Computed values

| compound | space group | case | method | remark | result |
|---|---|---|---|---|---|
| formation of Nb(N(CH3)2)(CH3)3Cl and SiH3Cl from Nb(CH3)3Cl2 and SiH3N(CH3)2 by gas-phase ligand exchange | - | - | transition-state theory with Eckart tunneling on ωB97M-V//ωB97X-D3(BJ) | not checked against measurements | log10 of the reaction probability per collision (100 °C, high-pressure limit) -15.9; log10 of the reaction probability per collision (200 °C, high-pressure limit) -14.0; log10 of the reaction probability per collision (300 °C, high-pressure limit) -12.7; log10 of the reaction probability per collision (400 °C, high-pressure limit) -11.8 |
| ferroelectric o-phase (Pca21) Hf0.5Zr0.5O2 (001) layer between two grounded Ti-terminated TiN (111) contacts | - | 8 cation planes, ordered alloy model, TiN in the rock-salt structure strained to fit the film, abrupt interfaces with a single polar domain, P counted from cubic fluorite, top-interface first electrode plane with its metal swapped for Ru, polarized away from the top interface | LDA on r2SCAN+rVV10 geometries | not checked against measurements; the film became distorted at an interface | out-of-plane electric field in the film (negative if it opposes the polarization) -4.8 MV/cm |
| Ta(110) with 0.8 F per nm² on its terrace | - | etch step *TaOF + *F → TaOF2(g) (the Ta is an adatom, and takes F from the terrace), 1.23 nm² cell | RPBE//r2SCAN+rVV10 | not checked against measurements; a higher saddle may lie on the way; its electronic state is in doubt; the open-shell product is less sure | overall barrier (largest rise from any state to a later one, desorption included) 3.34 eV |
| 4H-SiC | - | Al–F defect pair (Al_Si–F_i), most stable geometry for each charge state | r2SCAN | the pair may not be bound; not checked against measurements | lowest principal value of the elastic dipole (positive if it expands the crystal) (charge -2, Fermi level at the valence band top) 14.1 eV; middle principal value of the elastic dipole (positive if it expands the crystal) (charge -2, Fermi level at the valence band top) 15.1 eV; highest principal value of the elastic dipole (positive if it expands the crystal) (charge -2, Fermi level at the valence band top) 24.6 eV |
| tetragonal Nb4N3 | No. 139 | B at a vacancy trap on the N sublattice, lowest in energy of the symmetry-distinct N sites, B–Nb coordination number 6 | r2SCAN | not checked against measurements; includes the vacancy's move to another kind of site; a site further from the vacancy may bind it more | binding energy of interstitial B to the vacancy (positive if they attract, without zero-point energy) 0.01 eV; binding energy of interstitial B to the vacancy (positive if they attract, with zero-point energy) 0.01 eV |
| bare NiSi(010), in the setting Pnma, whose b is the shortest axis | - | C atom (bonded to N and 3 C) of intact adsorbed tBuNH2, coverage 0.89 per nm² | r2SCAN ΔSCF on r2SCAN+rVV10 geometries | its lab check passed, but had no case like this; the thin slab distorts; the surface is metastable, as it has a lower form; the hole is probably overscreened in this small cell | core-level C 1s binding energy (from the Fermi level, calibrated to one measured line) 287.03 eV |
| H interstitial near the interface of fully strained In0.5Ga0.5P on GaAs(001) | - | 4.2 Å into GaAs from interface 1, bonded to 1 As + 1 Ga at charge +1 and to 1 Ga at charge -1 | HISS | one site in one model; a metastable level in HSE06; the same calculation in HSE06 missed its lab check | transition level above valence band of GaAs (+1/0) 1.41 eV; transition level above valence band of GaAs (0/-1) 0.67 eV |
| an N vacancy with added 2 H near the interface of Al2O3 on GaN(0001) | - | 4.1 Å into the GaN from interface 1, the Ga face, (0001), of GaN against Al2O3 | r2SCAN | one site in one model; a metastable level in HSE06; the same calculation in HSE06 missed its lab check | transition level above valence band of GaN (+3/+2) 1.18 eV |